Ca2UO5 (P21/c): theory against experiment

Density: calculated: DFT (PBEsol) 5.76 g/cm³; DFT (r2SCAN) 5.67 g/cm³; HSEsol 5.83 g/cm³ | experiment: 5.55 g/cm³ (294.65 K)